1. gaseous MoF3, name: molybdenum trifluoride: ωB97M-V//ωB97X-D3(BJ) (remark: a ground state's spin is unsure) anion relaxation energy (E<sub>relaxed</sub> − E<sub>neutral</sub> geometry) -0.13 eV
2. 1T-HfS<sub>2</sub> (space group #164), P incorporated on the Hf sublattice (PHf): r²SCAN+rVV10 (remark: this charge state isn't settled) Bader charge of the P atom in charge state +1 1.14 e, Bader charge of the P atom in charge state -1 0.85 e
3. anatase TiO<sub>2</sub> supercell of 16 formula units with 1 Be and 2 Ta substituting for Ti, most favorable arrangement found, P1 symmetry, no external stress: r²SCAN+rVV10 (remark: not checked against measurements) maximum displacement of oxygen atoms from their ideal sites 0.25 Å
4. the reaction Co(iPr-amd)2(g) + AlH3(N(CH3)3)(g) → CoAl(s) + 2 CH3CN(g) + 6 C2H4(g) + 3 HCN(g) + 13/2 H2(g), iPr-amd: N,N'-diisopropylacetamidinate: r²SCAN+rVV10//rev-vdW-DF2 (remark: this method missed its lab check, putting depositions too far uphill) ΔE<sub>el</sub> for the reaction 13.54 eV, Gibbs free energy of reaction at 200 °C and 1 bar partial pressure of each gas 0.51 eV, Gibbs free energy of reaction at 300 °C and 1 bar partial pressure of each gas -1.79 eV, Gibbs free energy of reaction at 400 °C and 1 bar partial pressure of each gas -4.09 eV
5. a-InGaZnO<sub>4</sub> (low density, 5.53 g/cc), In atom (bonded to 6 O; 3.18 Å from the defect) at interstitial H (charge -1; as H on metal; nearest metals Zn at 1.6 Å, Zn at 1.7 Å, In at 3.2 Å, In at 3.4 Å and Zn at 3.4 Å): r2SCAN meta-GGA (remark: such values missed their lab check, which had only other elements; a learned potential made the glass; usually not the lowest form at this charge) nuclear quadrupole interaction constant C_Q(¹¹⁵In) 267 MHz, electric field gradient asymmetry parameter 0.39
6. gas-phase reaction SiH2Me2 → SiHMe + CH4: ωB97M-V//PBE0-D3(BJ) (remark: this method missed its lab check) one-step activation enthalpy at 298 K 310.6 kJ/mol, Gibbs free energy of activation at 298 K and 1 bar (one step) 306 kJ/mol, Gibbs free energy of activation at 500 K and 1 bar (one step) 303 kJ/mol, Gibbs free energy of activation at 700 K and 1 bar (one step) 300 kJ/mol
7. Mo3Si (space group Pm-3n), off-center N on Mo's site: r²SCAN + defect scattering theory (remark: not checked against measurements) residual resistivity per atomic percent in the dilute limit 20.3 μΩ cm per at.%
8. gas-phase ion-pair formation e⁻ + TiF2(NMe2)2 → TiF2(NMe2)⁺ + NMe2⁻ + e⁻: PBE0-D3(BJ)//ωB97X-D3(BJ) (remark: not checked against measurements) thermodynamic threshold energy at 0 K 10.13 eV
9. tetragonal (P42/nmc) Hf0.5Zr0.5O2 with Ga on 18.8% of the cation sites and compensating vacancies on 4.69% of the O sites, stress-free, one quasi-random Hf13Zr13Ga6O61 cell: r2SCAN meta-GGA (remark: the same calculation in r2SCAN+rVV10 missed its lab check; the tetragonal cell is distorted, and is tetragonal only on average) energy relative to the polar o-phase (Pca2_1) -56.4 meV per formula unit
10. AlH3(NMe3) adsorbed on bare Mo(110), associative (non-dissociative) adsorption at 0.89 nm⁻²: r²SCAN+rVV10 (remark: at best metastable, as a reacted form is lower in r2SCAN+rVV10) adsorbate net charge from Bader analysis 0.00 e, work function change upon adsorption -1.93 eV
11. a 4-atom Pt cluster on TiN(111), with a full layer of O in the places of the next N, lowest form found, unreacted with the surface: r²SCAN+rVV10 (remark: this method missed its lab check; a larger cell may hold a lower, longer shape; rests on an intact structure that is metastable against reacting with the surface; an idealized termination) E<sub>b</sub> = [n E<sub>adatom</sub>/slab − E<sub>cluster</sub>/slab − (n − 1) E<sub>slab</sub>]/n 1.89 eV, E<sub>detach</sub> (one atom to an isolated adatom) 2.78 eV, E<sub>f</sub>/atom, referenced to the bulk metal 2.43 eV, cohesive energy per atom of the adsorbed cluster, including its bonding to the surface, vs. free atoms (positive = bound) 3.68 eV, energy to split into supported clusters of 2 and 2 atoms 4.29 eV
12. fluorinated anatase TiO<sub>2</sub>(101) at 10.3 F/nm², reaction Ti* + 4 F* + 4 Al(CH3)3(g) → Ti vacancy + Ti(CH3)4(g) + 4 AlF(CH3)2(g) at a top Ti atom (originally bonded to 4 O and 2 F), simulation cell with a 1.16 nm² cross-section parallel to the surface: r²SCAN+rVV10 (remark: this method missed its lab check on which materials etch) overall energy of reaction per atom etched 4.33 eV
13. rearranged model of amorphous SiO<sub>2</sub> with OH termination in which chlorine replaces 1.4 OH groups per square nanometer, simulation cell with a 1.45 nm² cross-section parallel to the surface: HSE06//r²SCAN+rVV10 (remark: one patch of a glass that a learned potential made) valence band maximum of the slab's upper half relative to vacuum -9.16 eV, conduction band minimum of the slab's upper half relative to vacuum -1.66 eV
14. F/Si<sub>0.5</sub>Ge<sub>0.5</sub>(100)-(2×1) at a coverage of one F on each dimer atom, etch step (*Ge)2(*GeF)SiF + HF(g) → (*Ge)(*GeF)SiF2 + *GeH (HF breaking the Si-Ge back bond), Si site with initial bond lengths Si-F 1.59 Å and Si-Ge 2.38, 2.38, 2.46 Å, breaking the 2.38 Å bond, 1.22 nm² cell: HSE06-D3(BJ)//r²SCAN+rVV10 (remark: its k-points omit Γ, so the gap may be too wide; one random arrangement of the alloy) calculated band gap of the thin slab before the reaction step, including surface states 1.83 eV, energy of the highest occupied state of the initial slab, referenced to vacuum -7.37 eV, E<sub>LUMO</sub> − E<sub>vac</sub> of the slab before reaction -5.54 eV, calculated thin-slab energy gap at the reaction saddle point, taking surface states into account 1.69 eV, calculated E<sub>gap</sub> (thin slab, incl. surface states, products adsorbed) 1.92 eV
15. HfZrO4 (space group Pc), La on Zr's site, polar orthorhombic phase, Hf and Zr in alternate (001) planes, charge +2, spin 3/2, about C1 symmetry, nucleus: O with 2 Hf at 2.09 to 2.32 Å, 1 Zr at 2.26 Å and 1 O at 2.29 Å, 2.81 Å from the atom with the most spin: PBEsol on HSE06 geometries (remark: a lower, rearranged state exists; the ground state is unsure; the defect's images may have set the spin's place) ¹⁷O isotropic hyperfine coupling constant -9.11 MHz, ¹⁷O dipolar hyperfine coupling T (A∥ = a<sub>iso</sub> + 2T) -23.5 MHz, ¹⁷O C<sub>Q</sub> -6.86 MHz, spin density integrated over the atom's Voronoi cell 0.462 electrons
16. an O vacancy with added NH near the interface of amorphous HfO2 on amorphous In2O3, 2.4 Å into the amorphous In2O3 from interface 1: HSE06 hybrid DFT (remark: one site in one model; the passivant doesn't stay bonded at the defect) net spin magnetic moment in charge state +4 2 μ_B, largest atomic Hirshfeld spin population, on N, charge state +4 0.97 μ_B